tetragonal La4Zn3Bi8 (space group No. 121) was studied in r²SCAN+rVV10, where its electrons per atom (filled shells, La 5d) equals 2.2, its electrons per atom (filled shells, La 4f) equals 0.2, its band centre from the Fermi level (filled shells, La 4f) equals -1.57 eV, its electrons per atom (filled shells, Zn 3d) equals 10, its band centre from the Fermi level (filled shells, Zn 3d) equals -8.13 eV and its electrons per atom (filled shells, Bi 6s) equals 1.7.
Within r2SCAN meta-GGA, monoclinic Y6Ge2PSe3 (space group No. 12) is found to have an electrons per atom (filled shells, Y 4d) of 2.0, an electrons per atom (filled shells, Ge 4s) of 1.3, a band centre from the Fermi level (filled shells, Ge 4s) of -8.25 eV, an electrons per atom (filled shells, Ge 4p) of 3.3, a band centre from the Fermi level (filled shells, Ge 4p) of -1.76 eV and an electrons per atom (filled shells, P 3p) of 4.0.
Within r2SCAN meta-GGA, monoclinic Na2MoTe4O12 (space group No. 15) is found to have an electrons per atom (filled shells, O 2p) of 5.0 and a band centre from the valence band top (filled shells, O 2p) of -2.72 eV.
Within r2SCAN meta-GGA, Ce2OsRhAs2O2 (space group P-4m2) is found to have an electrons per atom (filled shells, O 2p) of 4.7 and a band centre from the Fermi level (filled shells, O 2p) of -4.90 eV.
triclinic C26H20B2Br2N4O4 (space group No. 2) was studied in r²SCAN+rVV10, where its electrons per atom (filled shells, O 2p) equals 4.9, its band centre from the valence band top (filled shells, O 2p) equals -3.69 eV, its electrons per atom (filled shells, N 2p) equals 3.5, its band centre from the valence band top (filled shells, N 2p) equals -4.37 eV, its electrons per atom (filled shells, Br 4p) equals 5.1 and its band centre from the valence band top (filled shells, Br 4p) equals -2.18 eV.
orthorhombic Mn5Rh (space group No. 38) was studied in r2SCAN meta-GGA, where its electrons per atom (filled shells, Mn 3d) equals 5.6, its band centre from the Fermi level (filled shells, Mn 3d) equals -3.32 eV, its electrons per atom (filled shells, Rh 4d) equals 8.5 and its band centre from the Fermi level (filled shells, Rh 4d) equals -2.82 eV.
monoclinic RbCO2N5 (space group No. 9) was studied in r2SCAN meta-GGA, where its electrons per atom (filled shells, Rb 4p) equals 6.0, its band centre from the valence band top (filled shells, Rb 4p) equals -7.90 eV, its electrons per atom (filled shells, C 2p) equals 2.1, its band centre from the valence band top (filled shells, C 2p) equals -4.42 eV, its electrons per atom (filled shells, O 2p) equals 4.4 and its band centre from the valence band top (filled shells, O 2p) equals -2.81 eV.
monoclinic Ba2SrZn2P4 (space group No. 12) was studied in r²SCAN+rVV10, where its electrons per atom (filled shells, Ba 5p) equals 6.0, its band centre from the valence band top (filled shells, Ba 5p) equals -13.47 eV, its electrons per atom (filled shells, Zn 3d) equals 10, its band centre from the valence band top (filled shells, Zn 3d) equals -7.44 eV, its electrons per atom (filled shells, P 3p) equals 4.6 and its band centre from the valence band top (filled shells, P 3p) equals -2.60 eV.
Within r²SCAN+rVV10, triclinic C8H10FeO4 (space group No. 2) is found to have an electrons per atom (filled shells, O 2p) of 4.7 and a band centre from the valence band top (filled shells, O 2p) of -5.93 eV.
hexagonal NiCuAl (space group No. 194) was studied in r2SCAN meta-GGA, where its electrons per atom (filled shells, Ni 3d) equals 9.0, its band centre from the Fermi level (filled shells, Ni 3d) equals -2.00 eV, its electrons per atom (filled shells, Cu 3d) equals 9.7, its band centre from the Fermi level (filled shells, Cu 3d) equals -3.42 eV, its electrons per atom (filled shells, Al 3p) equals 2.6 and its band centre from the Fermi level (filled shells, Al 3p) equals -4.01 eV.
hexagonal MoI3 (molybdenum triiodide) (space group No. 193) was studied in r²SCAN+U+rVV10, where its electrons per atom (filled shells, Mo 4d) equals 4.8, its band centre from the valence band top (filled shells, Mo 4d) equals -2.79 eV, its electrons per atom (filled shells, I 5p) equals 5.2 and its band centre from the valence band top (filled shells, I 5p) equals -1.89 eV.
cubic KEuMnH6 (space group No. 216) was studied in r2SCAN meta-GGA, where its electrons per atom (filled shells, Mn 3d) equals 5.7, its band centre from the valence band top (filled shells, Mn 3d) equals -2.73 eV, its electrons per atom (filled shells, H 1s) equals 1.3 and its band centre from the valence band top (filled shells, H 1s) equals -4.09 eV.
Pd3Cd2In2 (space group R-3m) was studied in r2SCAN meta-GGA, where its electrons per atom (filled shells, In 5p) equals 2.3 and its band centre from the Fermi level (filled shells, In 5p) equals -3.36 eV.
Within r²SCAN+U, rhombohedral NiFe3Sb2(PO4)6 (space group No. 146) is found to have an electrons per atom (filled shells, Sb 5p) of 1.2, a band centre from the valence band top (filled shells, Sb 5p) of -5.47 eV, an electrons per atom (filled shells, P 3p) of 1.0, a band centre from the valence band top (filled shells, P 3p) of -5.56 eV, an electrons per atom (filled shells, O 2p) of 5.1 and a band centre from the valence band top (filled shells, O 2p) of -3.49 eV.
Within r2SCAN meta-GGA, Li5Zn2Al2 (space group P-3m1) is found to have an electrons per atom (filled shells, Zn 3d) of 10, a band centre from the Fermi level (filled shells, Zn 3d) of -7.33 eV, an electrons per atom (filled shells, Al 3p) of 3.2 and a band centre from the Fermi level (filled shells, Al 3p) of -2.26 eV.
Cs5AsP4Se12 (space group P42/m) was studied in r²SCAN+rVV10, where its electrons per atom (filled shells, Se 4p) equals 4.6 and its band centre from the valence band top (filled shells, Se 4p) equals -2.09 eV.
hexagonal Ti5AuSb3 (space group No. 193) was studied in r2SCAN meta-GGA, where its electrons per atom (filled shells, Ti 3d) equals 3.1, its band centre from the Fermi level (filled shells, Ti 3d) equals -1.67 eV, its electrons per atom (filled shells, Au 5d) equals 9.6, its band centre from the Fermi level (filled shells, Au 5d) equals -5.47 eV, its electrons per atom (filled shells, Sb 5s) equals 1.5 and its band centre from the Fermi level (filled shells, Sb 5s) equals -10.46 eV.
Within r2SCAN meta-GGA, Y5GeSe4 (space group I4/m) is found to have an electrons per atom (filled shells, Y 4d) of 2.1, an electrons per atom (filled shells, Ge 4s) of 1.3, a band centre from the Fermi level (filled shells, Ge 4s) of -8.85 eV, an electrons per atom (filled shells, Ge 4p) of 3.3, a band centre from the Fermi level (filled shells, Ge 4p) of -2.31 eV and an electrons per atom (filled shells, Se 4p) of 4.6.
tetragonal FeNi2InN (space group No. 123) was studied in r2SCAN meta-GGA, where its electrons per atom (filled shells, In 5p) equals 2.4, its band centre from the Fermi level (filled shells, In 5p) equals -4.01 eV, its electrons per atom (filled shells, N 2p) equals 4.3 and its band centre from the Fermi level (filled shells, N 2p) equals -6.55 eV.
Within r2SCAN meta-GGA, crawfordite (Na3Sr(CO3)(PO4)) is found to have an electrons per atom (filled shells, C 2p) of 1.4, a band centre from the valence band top (filled shells, C 2p) of -5.74 eV, an electrons per atom (filled shells, P 3p) of 1.1, a band centre from the valence band top (filled shells, P 3p) of -4.54 eV, an electrons per atom (filled shells, O 2p) of 5.0 and a band centre from the valence band top (filled shells, O 2p) of -2.45 eV.
ZrGe2O6 (space group P-31m) was studied in r2SCAN meta-GGA, where its electrons per atom (filled shells, O 2p) equals 5.0 and its band centre from the valence band top (filled shells, O 2p) equals -2.43 eV.
Within r2SCAN meta-GGA, tetragonal Zr2RhZn (space group No. 123) is found to have an electrons per atom (filled shells, Zr 4d) of 3.2, a band centre from the Fermi level (filled shells, Zr 4d) of -2.31 eV, an electrons per atom (filled shells, Rh 4d) of 8.3, a band centre from the Fermi level (filled shells, Rh 4d) of -3.13 eV, an electrons per atom (filled shells, Zn 3d) of 9.9 and a band centre from the Fermi level (filled shells, Zn 3d) of -7.40 eV.
orthorhombic CsRb2InSb2 (space group No. 72) was studied in r²SCAN+rVV10, where its electrons per atom (filled shells, Cs 5p) equals 6.0, its band centre from the valence band top (filled shells, Cs 5p) equals -9.82 eV, its electrons per atom (filled shells, Rb 4p) equals 6.0, its band centre from the valence band top (filled shells, Rb 4p) equals -12.10 eV, its electrons per atom (filled shells, In 5s) equals 1.2 and its band centre from the valence band top (filled shells, In 5s) equals -5.23 eV.
orthorhombic La2AlGe3 (space group No. 25) was studied in r2SCAN meta-GGA, where its electrons per atom (filled shells, La 5d) equals 2.2, its band centre from the Fermi level (filled shells, La 5d) equals -2.31 eV, its electrons per atom (filled shells, La 4f) equals 0.2, its band centre from the Fermi level (filled shells, La 4f) equals -1.56 eV, its electrons per atom (filled shells, Al 3p) equals 2.0 and its band centre from the Fermi level (filled shells, Al 3p) equals -3.43 eV.
tetragonal EuRuGe (space group No. 129) was studied in r2SCAN meta-GGA, where its electrons per atom (filled shells, Ge 4s) equals 1.3, its band centre from the Fermi level (filled shells, Ge 4s) equals -9.04 eV, its electrons per atom (filled shells, Ge 4p) equals 2.7 and its band centre from the Fermi level (filled shells, Ge 4p) equals -3.06 eV.
PrRu3B2 (space group P6/mmm) was studied in r2SCAN meta-GGA, where its electrons per atom (filled shells, Pr 5d) equals 2.1, its band centre from the Fermi level (filled shells, Pr 5d) equals -2.45 eV, its electrons per atom (filled shells, Ru 4d) equals 7.2, its band centre from the Fermi level (filled shells, Ru 4d) equals -2.46 eV, its electrons per atom (filled shells, B 2p) equals 2.3 and its band centre from the Fermi level (filled shells, B 2p) equals -3.69 eV.
Fe2MoAl (space group P4/mmm) was studied in r2SCAN meta-GGA, where its electrons per atom (filled shells, Fe 3d) equals 6.8, its band centre from the Fermi level (filled shells, Fe 3d) equals -2.56 eV, its electrons per atom (filled shells, Mo 4d) equals 5.4, its band centre from the Fermi level (filled shells, Mo 4d) equals -2.67 eV, its electrons per atom (filled shells, Al 3p) equals 2.5 and its band centre from the Fermi level (filled shells, Al 3p) equals -3.69 eV.
Within r2SCAN meta-GGA, PdAuSe2 (space group R-3m) is found to have an electrons per atom (filled shells, Pd 4d) of 8.8, a band centre from the Fermi level (filled shells, Pd 4d) of -3.78 eV, an electrons per atom (filled shells, Au 5d) of 9.6, a band centre from the Fermi level (filled shells, Au 5d) of -3.48 eV, an electrons per atom (filled shells, Se 4p) of 4.4 and a band centre from the Fermi level (filled shells, Se 4p) of -3.91 eV.
Within r²SCAN+U, monoclinic Ca2CoSbO6 (space group No. 14) is found to have an electrons per atom (filled shells, O 2p) of 5.2 and a band centre from the valence band top (filled shells, O 2p) of -2.13 eV.
Within r²SCAN+U, monoclinic CaEu3V4O12 (space group No. 6) is found to have an electrons per atom (filled shells, O 2p) of 4.9 and a band centre from the Fermi level (filled shells, O 2p) of -4.53 eV.
tetragonal SrZnGaGe2 (space group No. 119) was studied in r2SCAN meta-GGA, where its electrons per atom (filled shells, Ge 4s) equals 1.5, its band centre from the Fermi level (filled shells, Ge 4s) equals -9.14 eV, its electrons per atom (filled shells, Ge 4p) equals 3.3 and its band centre from the Fermi level (filled shells, Ge 4p) equals -3.57 eV.
hexagonal Tb5Zr3Ni16As12 (space group No. 189) was studied in r2SCAN meta-GGA, where its electrons per atom (filled shells, Tb 5d) equals 2.4, its band centre from the Fermi level (filled shells, Tb 5d) equals -3.21 eV, its electrons per atom (filled shells, Zr 4d) equals 3.3, its band centre from the Fermi level (filled shells, Zr 4d) equals -3.12 eV, its electrons per atom (filled shells, Ni 3d) equals 8.9 and its band centre from the Fermi level (filled shells, Ni 3d) equals -2.09 eV.